Simulation summary

According to GW (G0W0@r2SCAN), orthorhombic cadmium orthosilicate in Fddd, No. 70 has a calculated VBM–CBM gap of 3.31 eV.